Calculated properties

Formula  Space group  System  Method  Remark  Result
amorphous oxide of Ga and Zn in the atomic ratio 5:1  -  Ga atom (bonded to 4 O; 3.58 Å from the defect) at an O vacancy holding one H (charge -1; as H on metal; the missing O was bonded to 3 Ga and 1 Zn; nearest metals Ga at 1.6 Å, Ga at 1.7 Å, Ga at 2.3 Å, Zn at 2.6 Å and Ga at 3.4 Å)  r2SCAN  such values missed their lab check; a learned potential made the glass; metals trap two of the electrons  ⁷¹Ga quadrupolar coupling constant C_Q 20.6 MHz; quadrupolar asymmetry 0.32
CH3OH* on dmpd-precovered Ru(0001) (1.3 dmpd/nm²)  -  1.59 nm² cell, dmpd: 2,4-dimethylpentadienyl  rev-vdW-DF2  -  net Bader charge of the adsorbate -0.03 e; adsorption-induced work function shift Δφ -0.25 eV; largest harmonic frequency of the adsorbed species 3379 cm⁻¹
bare r-TiO2(110) (r = rutile)  -  ligand transfer O* + Hhfac → O-H* + hfac*, which hands hfac to a top Ti atom (originally bonded to 5 O), 1.15 nm² supercell  rev-vdW-DF2//r2SCAN+rVV10  not checked against measurements; sensitive to the slab's thickness  energy of adsorption before the reaction step (negative if bound) -0.98 eV; ΔE from the separated reactants to the product -1.03 eV; reaction energy for the most stable surface form found, from separated reactants to product -1.78 eV
β-Si3N4(0001) with 6.0 NH2/nm² and 6.0 NH/nm²  -  band of the Si-N stretch of NH2 bonded to Si (mixed with the bend of NH bonded to two Si; motion of the slab's own bonds; 2 modes per cell) at the reacting site after the step N-HfCl3* + NH3 → N-HfCl2(NH2)* + HCl (earlier: HfCl4 binds at N-H and loses Cl as HCl), 1.5 nm² surface cell  r2SCAN+rVV10  such values missed their lab check in r2SCAN+rVV10; the product may have lower forms  minimum harmonic wavenumber among the band's modes 805 cm⁻¹; harmonic wave number of the uppermost mode in the band 828 cm⁻¹
a 3-layer stack of α-In2Se3-type In2S3 (fourfold side up) in AcBbA BaCcB CbAaC stacking  -  sites lettered from the bottom, anions in capitals  LDA  not checked against measurements; rough, as the gap is nearly or fully closed  change in average atomic-site electrostatic potential from layer 1 to layer 2 (numbered from the bottom up) 752.1 mV; change in average atomic-site electrostatic potential from layer 2 to layer 3 (numbered from the bottom up) 781.4 mV
hydroxylated m-HfO2 ((-111)) with surface densities of 2.3 terminal OH, 2.3 bridging OH and 2.3 H2O per nm²  -  reaction O-H* + AlMe3 → O-AlMe2* + CH4 (first ligand exchange), 1.31 nm² supercell  r2SCAN+rVV10  not checked against measurements  net reaction energy including product desorption, from separated reactants to separated products -3.05 eV; energy change from the separated reactants to the separated products, at the energetically preferred site found -3.28 eV; E_rxn with the gaseous product still adsorbed, relative to the separated reactants -3.35 eV; desorption energy of the gas-phase product 0.30 eV
single Cl adatom on uncoated InAs(110)  -  -  PBEsol  not checked against measurements  E_ads (vs. isolated atom, negative = bound) -2.585 eV
initially bare Al(110), then modified (added Br: 17.8 per nm²)  -  recoil ejection of Br from the surface, kick along the outward normal to the Br atom, which has 1 Br-Al bond to the surface and is outermost, 0.90 nm² cell at 0 K, one trajectory after a recoil of 5.424 eV, the departing fragment being the kicked atoms with any ligands that hung on them, less any that have broken away  r2SCAN molecular dynamics  -  restoring (binding) force on the ejecting fragment at 15.4 fs 1.85 eV/Å; restoring (binding) force on the ejecting fragment at 32.02 fs 2.12 eV/Å; restoring (binding) force on the ejecting fragment at 47.72 fs 2.17 eV/Å; restoring (binding) force on the ejecting fragment at 69.84 fs 1.99 eV/Å; restoring (binding) force on the ejecting fragment at 99.27 fs 2.04 eV/Å; restoring (binding) force on the ejecting fragment at 141.59 fs -3.06 eV/Å
h-BN  -  H interstitial defect paired with B on the N site (H_i–B_N), at the measured lattice, charge 0, spin 1/2, about Cs symmetry, nucleus: H with 2 B at 1.24 to 1.38 Å, part of the defect, 1.24 Å from the atom with the most spin  PBEsol on HSE06 geometries  -  isotropic ¹H HFCC a_iso 26.8 MHz; T(¹H) (A∥ = A_iso + 2T) -9.43 MHz; integrated spin magnetization in the atom's Voronoi volume 0.070 electrons
clean Mo(110)  -  band of the C-H stretch of CH3 bonded to N (the lower in wavenumber of 2 such; 2 modes per cell) at the reacting site before the step NMe2* → NMe* + CH3* (earlier: NMe2 is adsorbed alone), 1.1 nm² surface cell  PBEsol  not checked against measurements  surface-normal component of the infrared intensity per cell 12 km/mol
GeTe  R3m  polar rhombohedral structure, in compression along [10-10], other stresses relaxed  r2SCAN  past the first instability in r2SCAN  change in volume when compressed to 20% strain 3.9 %; change in volume when compressed to 21% strain 3.4 %; change in volume when compressed to 21.7% strain 3.2 %; change in volume when compressed to 22% strain 2.8 %; change in volume when compressed to 22.5% strain 2.4 %; change in volume when compressed to 23% strain 2.1 %
amorphous mixed oxide of indium, gallium and zinc in the atomic proportions 4:1:1  -  In atom (bonded to 7 O; to 6 O without the defect; 3.94 Å from the defect) at interstitial H (charge -1; as H on metal; nearest metals Zn at 1.7 Å, In at 1.9 Å, In at 3.1 Å, Zn at 3.2 Å and In at 3.2 Å)  HSE06 on r2SCAN geometries  such values missed their lab check, which had only other elements; a learned potential made the glass; usually not the lowest form at this charge  ¹¹⁵In nuclear quadrupole coupling constant (C_Q) 90 MHz
ZnTe  -  Sn at the Zn position (Sn_Zn), spin-polarized, total moment 1 μB at charge state +1 and 0 μB at charge state 0  HISS  such barriers missed their lab check, and real ones can be far lower  Eb,n (classical, CC diagram, q = +1 before capture) 0.98 eV; ΔEb for e⁻ capture (Marcus), initial charge state +1 1.01 eV; classical barrier for hole capture at charge state 0 (configuration-coordinate diagram) 1.09 eV; Eb (Marcus), hole capture, q = 0 0.74 eV
PH3 adsorbed on AlN(0001), with OH on three in four of the top Al atoms and H2O on the rest  -  coverage 1.00 per nm², intact  r2SCAN+rVV10  the slab has an unscreened polarization field; the surface is metastable, as it has a lower form  shortest adsorbate-surface P(ads)···H(surf) contact (non-bonded) 2.49 Å; largest P-H bond length change, adsorbed minus free molecule -0.005 Å
reaction AlH3(N(CH3)3)* → AlH2(N(CH3)3)* + H* on Al/Ir-terminated IrAl(110) precovered with 6.8 Cl per nm²  -  supercell area of 1.02 nm²  harmonic transition-state theory on optB88-vdW//rev-vdW-DF2  the same calculation in rev-vdW-DF2 missed its lab check on clean surfaces' barriers; it may split as it lands; the saddle has no imaginary mode on a rigid slab; may be too fast, as any rise to the separated fragments isn't counted  lg(k_fwd/s⁻¹) at 200 °C 11.6; lg(k_fwd/s⁻¹) at 300 °C 11.8; lg(k_fwd/s⁻¹) at 400 °C 11.9
(101)-oriented α-cristobalite SiO2 with a single-silanol surface concentration of 4.9 × 10¹⁴ cm⁻²  -  C atom (in a molecule with no bond to the surface; bonded to N and 3 C; one of 2 alike) of intact adsorbed Mo(NtBu)2(NMe2)2, adsorbed at a surface density of 0.61 × 10¹⁴ per cm²  r2SCAN on r2SCAN+rVV10 geometries  -  atoms-in-molecules (AIM) charge on C in the ground state 0.42 e; Bader atomic charge q(C) in the core-hole final state, hole charge counted -0.68 e; Bader electrons gained by the adsorbate upon core-hole creation (overestimates the charge transfer) 0.05; range of initial-state C 1s core-level shifts among like atoms (max − min) 0.32 eV
association complex formed by Nb(CH3)3Cl2 and BH3 in the gas phase before they exchange ligands to yield NbH(CH3)2Cl2 and BH2CH3  -  singlet spin state  PBE0-D3(BJ)//ωB97X-D3(BJ)  not checked against measurements  enthalpy minus the summed enthalpies of the isolated reactants, all at 298 K -98.2 kJ/mol
amorphous oxide of Ga and Zn in the atomic ratio 2:1  -  Ga atom (bonded to 5 O; to 4 O without the defect; 2.87 Å from the defect) at interstitial H (charge -1; as H on metal; nearest metals Zn at 1.6 Å, Ga at 1.9 Å, Ga at 2.9 Å, Ga at 2.9 Å and Ga at 3.0 Å)  LAK on r2SCAN geometries  such values missed their lab check; a learned potential made the glass; usually not the lowest form at this charge  ⁷¹Ga quadrupolar coupling constant C_Q 11.6 MHz
NH2 adsorbed on the Rh(111) surface precovered with 11.9 × 10^14 O atoms/cm²  -  supercell area of 1.01 nm²  rev-vdW-DF2  this method missed its lab check on clean surfaces  ΔE_form (ref. NH3(g) and H2(g)) 0.17 eV; shift in adsorption energy vs. the clean surface (positive if weaker) 0.65 eV
Fe/Zn(0001) (single adatom)  -  -  transition-state theory on PBEsol with r2SCAN+rVV10's prefactor  the same calculation in r2SCAN+rVV10 missed its lab check on barriers; only a scale, as the barrier is under 3 kT  Γ_hop per path in the easiest direction at 400 °C 1.9e+11 s⁻¹
V_O near the a-HfO2/a-SiO2 interface, model 2  -  5.4 Å into the amorphous HfO2 from interface 1, total charge 0, reaction: among the atoms of the O vacancy + H2, a step that breaks Hf-H, Hf-H, Hf-H and Hf-O and forms Hf-H, Hf-H, Hf-O, Hf-H and Hf-O  r2SCAN  one path at one site in one model; a more direct path may be much lower; not checked against measurements  activation energy of the forward reaction 1.15 eV; reverse activation energy 1.16 eV
gaseous FeI(CO)3  -  name: tricarbonyliodoiron  CCSD(T)//ωB97X-D3(BJ)  not checked against measurements; a ground state's spin is unsure; spin-contaminated; probably a little low, as the bonds to iodine come out too short  anion vertical detachment energy 3.11 eV
rhombohedral Bi2Te3  R-3m  Ir on Bi's site  r2SCAN+rVV10 with HSE06 band edges  this method missed its lab check  only stable charge state 0.00 e
Zn4SeS3  P-43m, cubic  Sb at the Zn position (Sb_Zn), alloy with an ordered atomic arrangement  HSE06  a charge may not be stable; the host's gap may be too narrow  E(+3/+2) - E_VBM 0.15 eV; E_CBM - E(+3/+2) 2.89 eV; E(+2/+1) - E_VBM 0.38 eV; E_CBM - E(+2/+1) 2.66 eV
otherwise pristine mixed-dimer GaP(001)(2×4)  -  reaction AsH2C(CH3)3(g) + CH3* → AsHC(CH3)3* + CH4(g) (exchange with a surface group; the molecule's H atom bonds to the surface group's C atom, and the rest of the molecule stays on the surface) at a surface Ga atom, adsorbate on an adjacent P: H, cell area: 2.36 nm²  r2SCAN+rVV10  -  change in the supercell dipole moment along the outward surface normal from the pre-reaction surface to the TS 0.46 e Å; Δμ⊥ per cell after the step vs. the surface before it (positive outward, any gas product removed) 0.06 e Å
monoclinic Hf0.5Zr0.5O2 (P21/c) missing 1.56% of its O atoms, with the resulting vacancies uncompensated  -  εxx = εyy = +2% referred to the polar phase's (111) plane, this phase's own lowest-energy orientation, one SQS realization, Hf16Zr16O63  r2SCAN+rVV10  not checked against measurements  relative energy (polar Pca2_1 film = 0) -14.5 meV per formula unit
reaction TiCpCl3* → TiCl3* + (Cp)* on Al-terminated Al3Ti(110) precovered with 17.1 H per nm²  -  supercell area of 1.4 nm²  harmonic transition-state theory on r2SCAN+rVV10//rev-vdW-DF2  the same calculation in rev-vdW-DF2 missed its lab check on clean surfaces' barriers; the layer rearranges into a higher form than its reference, and a lower one may exist; the search may have missed a lower arrangement of the layer; the path may rise further; only an estimate, as no saddle converged; may be too fast, as any rise to the separated fragments isn't counted  lg(k_fwd/s⁻¹) at 200 °C -1.8; lg(k_fwd/s⁻¹) at 300 °C 0.8; lg(k_fwd/s⁻¹) at 400 °C 2.6
AlAs  F-43m  perfect screw dislocation, Burgers vector 1/2⟨110⟩, line along ⟨110⟩, core structure: shuffle set, in the middle of a six-membered ring, dipole array with cores 20 Å apart  dielectric-dependent r2SCAN hybrid on r2SCAN geometries  the same calculation in r2SCAN missed its lab check; the lowest core is split in two, so its energy depends on the cell; the structures' cores lie at unlike spacings  excess core energy per unit length over the most stable r2SCAN core structure 0.020 eV/Å
amorphous In-Ga-Zn oxide (In:Ga:Zn = 3:2:1)  -  H atom (neighbours Ga at 1.62 Å (which has 4 O), Zn at 1.66 Å (3 O); nearest O at 2.45 and 2.62 Å) at an O vacancy holding one H (charge -1; as H on metal; the missing O was bonded to 1 In, 1 Ga and 2 Zn; nearest metals Ga at 1.8 Å, Zn at 1.8 Å, In at 2.4 Å, Zn at 2.4 Å and Ga at 2.6 Å)  r2SCAN  such values missed their lab check, which had only other elements; a learned potential made the glass; it may ionize in a larger cell; metals trap two of the electrons, and in HSE06 such forms are almost never as stable as charge +1  ²H QCC (C_Q) 0.091 MHz; quadrupolar asymmetry 0.24
InGaZnO4  P2/m, monoclinic  vacancy on the In sublattice paired with N at the O position (V_In–N_O), Ga and Zn ordered in rows, charge -1, spin 1/2, on the In site with 6 O at a mean 2.19 Å and the O site with 1 Ga and 3 In at a mean 2.15 Å, about C1 symmetry, nucleus: Zn with 4 O at 1.93 to 2.10 Å, 2.92 Å from the atom with the most spin  DD-PBE0 on HSE06 geometries  this charge is never the stable one; the isotropic part lacks core polarization  ⁶⁷Zn Fermi contact parameter a -1.63 MHz; axial component (A∥ − A_iso)/2 of the ⁶⁷Zn hyperfine tensor 0.33 MHz
aqueous oxidation of the Si-P bond of SiH2(OH)-PH2 (a cluster model of phosphorus-doped silicon) by H2O2 with HCl  -  multi-step oxidation pathway, 3 extra explicit waters, 1 mol L⁻¹ pre-associated etchant  DLPNO-CCSD(T)/CBS//B3LYP-D4 plus ωB97M-V/SMD solvation  this method missed its lab check  Gibbs free energy barrier at 25 °C (largest rise from the reactants or any preceding minimum) 87.0 kJ/mol; log10 of the per-bond transition state theory rate in s⁻¹ at 25 °C with 1 M preformed etchant complex -2.4
Ga2SeTe2 quintuple layer of α-In2Se3 type (Te-Ga-Te-Ga-Se from the top)  -  polar initial geometry, 4-coordinated metal lower and 6-coordinated metal upper, then relaxed  r2SCAN  not checked against measurements; the polar form is unstable; another form is lower than the polar one  lattice constant a 3.996 Å